formula & symmetry & case & theory & remark & result \\
\hline
TiTaSi & Fddd & (011) slab & r²SCAN & - & adsorption energy of H by r2SCAN -1.02 eV; adsorption energy of OH by r2SCAN -1.91 eV; adsorption energy of H less that of OH by r2SCAN 0.89 eV \\
Mn4FeGe & Cmmm & (010) slab & r²SCAN & - & adsorption energy of H by r2SCAN -0.45 eV; adsorption energy of N by r2SCAN -1.99 eV; adsorption energy of H less that of N by r2SCAN 1.545 eV \\
L21 Co2FeSi & - & (110) slab & r²SCAN & - & adsorption energy of H by r2SCAN -0.76 eV; adsorption energy of N by r2SCAN -0.40 eV; adsorption energy of H less that of N by r2SCAN -0.37 eV \\
ErMoC2 & Pnma & (101) slab & r²SCAN & - & adsorption energy of H by r2SCAN -1.20 eV \\
ScFeGe & P-62m & (11-21) slab & r²SCAN & - & adsorption energy of H by r2SCAN -1.119 eV \\
Gd2Ni2Zn & P4/mbm & (001) surface, slab: large & r²SCAN & - & adsorption energy of H by r2SCAN -0.85 eV; adsorption energy of S by r2SCAN -3.82 eV; adsorption energy of H less that of S by r2SCAN 2.97 eV \\
Hf2CuGa3 & Cm & (111) slab & r²SCAN & - & adsorption energy of H by r2SCAN -0.59 eV; adsorption energy of N by r2SCAN -1.66 eV; adsorption energy of H less that of N by r2SCAN 1.07 eV \\
Mn3Pt5 & Cmmm & (221) slab & r²SCAN & - & adsorption energy of H by r2SCAN -0.61 eV \\
Ti3MoGa2 & Cmmm & (010) slab & r²SCAN & - & adsorption energy of H by r2SCAN -0.621 eV \\
Zr6C3O2 & C2/m & (10-1) slab, slab: large & r²SCAN & - & adsorption energy of H by r2SCAN -0.71 eV \\
Ca2Rh3Al5 & Ibam & - & r²SCAN & −0.87 eV on another face & adsorption energy of H by r2SCAN -0.41 eV \\
Pd2Ag2Zn & I4/mmm & (001) slab & r²SCAN & - & adsorption energy of H by r2SCAN 0.18 eV; adsorption energy of S by r2SCAN -0.796 eV; adsorption energy of H less that of S by r2SCAN 0.98 eV \\
Zr5N2 & C2/c & - & r²SCAN & −1.36 eV and −1.11 eV on other faces & adsorption energy of H by r2SCAN -1.32 eV \\
CuHg2Te3 & Imm2 & (010) slab & r²SCAN & - & adsorption energy of H by r2SCAN 0.03 eV; adsorption energy of CH3 by r2SCAN 0.60 eV; adsorption energy of H less that of CH3 by r2SCAN -0.56 eV \\
Pd5B & P2_1/c & - & r²SCAN & - & adsorption energy of H by r2SCAN -0.48 eV; adsorption energy of O by r2SCAN 0.36 eV; adsorption energy of H less that of O by r2SCAN -0.84 eV \\
Sr2Ru3O8 & C2/m & (100) slab, slab: large & r²SCAN & - & adsorption energy of H by r2SCAN -0.33 eV \\
LaNiO3 & Pnma & (010) slab, slab: large & r²SCAN & - & adsorption energy of H by r2SCAN -2.319 eV \\
Zr3Ga2 & P4/mbm & (001) surface, slab: large & r²SCAN & - & adsorption energy of H by r2SCAN -1.05 eV \\
Ac3Rh2 & R-3c & (01-12) slab & r²SCAN & - & adsorption energy of H by r2SCAN -0.70 eV; adsorption energy of S by r2SCAN -2.972 eV; adsorption energy of H less that of S by r2SCAN 2.27 eV \\
TiAuAl2 & P4/mmm & (111) slab & r²SCAN & - & adsorption energy of H by r2SCAN -0.55 eV; adsorption energy of OH by r2SCAN -1.716 eV; adsorption energy of H less that of OH by r2SCAN 1.17 eV \\
CePt2Au3 & P6/mmm & (11-20) slab, slab: large & r²SCAN & - & adsorption energy of H by r2SCAN -0.26 eV; adsorption energy of CO by r2SCAN -1.38 eV; adsorption energy of H less that of CO by r2SCAN 1.12 eV \\
Ag2GeTe3 & Imm2 & (101) slab, slab: large & r²SCAN & - & adsorption energy of H by r2SCAN -0.46 eV; adsorption energy of CH3 by r2SCAN -0.14 eV; adsorption energy of H less that of CH3 by r2SCAN -0.32 eV \\
Mg8Ag4Cd & I4/mmm & (100) slab & r²SCAN & - & adsorption energy of H by r2SCAN -0.255 eV; adsorption energy of CO by r2SCAN -0.51 eV; adsorption energy of H less that of CO by r2SCAN 0.25 eV \\
Na2IrO3 & C2/m & (001) surface, slab: large & r²SCAN & - & adsorption energy of H by r2SCAN -0.304 eV \\